Computed values

compound & symmetry & system & functional & remark & result \\
\hline
DyGaTe & P-3m1, No. 164 & - & r2SCAN+rVV10 & - & volume 28.3 Å³ per atom \\
zinc orthosilicate & Pc, No. 7 & - & r²SCAN & - & shear modulus 35 GPa; Young's modulus 92 GPa \\
Cu12Ti4SiO16 & I23, No. 197 & - & r2SCAN with independent particles and HSE06's gap, where absorption reaches 1 per μm & by direct transitions alone, 0.27 eV above the indirect gap & photon energy at which absorption reaches 1 per μm 3.62 eV \\
Ra2LuNbO6 & Fm-3m, No. 225 & - & PBE0 & - & volume 15.1 Å³ per atom \\
Ba5Hf2W2O15 & P-3m1, No. 164 & - & r²SCAN & - & density 7.96 g/cm³; energy above competing phases -10 meV/atom; cohesive energy 6.63 eV/atom \\
ordered Ba0.5Ca1.5ScTaO6 & Pn-3, No. 201 & - & r²SCAN & - & density 5.89 g/cm³; energy above competing phases 24 meV/atom; cohesive energy 6.79 eV/atom \\
Pb5Bi2Te8 & C2/m, No. 12 & - & r2SCAN+rVV10 & - & energy of formation -0.36 eV per atom \\
2H-LiTaSe2 & - & - & HSE06 & - & net moment 0.00 μB per atom \\
ordered K0.5Na0.5Au2 & F-43m, No. 216 & - & r²SCAN & - & computed band gap 0.00 eV \\
Ti5PS4 & P-6m2, No. 187 & spin-orbit: if heavy & r²SCAN & - & resistivity at 300 K of a square wire 8 nm wide in r2SCAN, with any correction for spin-orbit coupling 58.9 μΩ cm \\
Na2SnS2F2 & R-3m, No. 166 & - & r²SCAN & - & density 3.25 g/cm³; energy above competing phases 99 meV/atom; cohesive energy 3.67 eV/atom \\
BiRhSe(110) surface & P213, No. 198 & - & r2SCAN+rVV10 & - & surface energy 1.30 J/m² \\